r²SCAN+rVV10 gives the reaction O-Zr(NEtMe)3* → O-ZrH(NEtMe)2* + MeN=CHMe (β-hydride elimination; following O-H* + Zr(NEtMe)4 → O-Zr(NEtMe)3* + HNEtMe; the grafted Zr is bonded to one O and one OH of the surface) on α-cristobalite SiO2(101) slab with 4.9 single Si–OH groups per square nanometer of surface (calculated in a cell of 1.63 square nanometers) a highest occupied level of the slab (before the step, relative to vacuum) of -4.76 eV, a lowest unoccupied level of the slab (before the step, relative to vacuum) of -1.18 eV and a change in the cell's outward dipole (at the transition state, from the surface before the step) of 0.28 e Å.

r²SCAN+rVV10 gives the reaction O-H* + InMe3 → O-InMe2* + CH4 (first ligand exchange) on hydroxylated α-Al2O3(0001), with 5.1 terminal OH and 5.1 bridging OH per nm² (calculated in a cell of 1.37 square nanometers) a highest occupied level of the slab (after the step, with any gaseous product gone, relative to vacuum) of -6.54 eV, a lowest unoccupied level of the slab (after the step, with any gaseous product gone, relative to vacuum) of -1.56 eV and a change in the cell's outward dipole (after the step, with any gaseous product gone, from the surface before the step) of 0.65 e Å.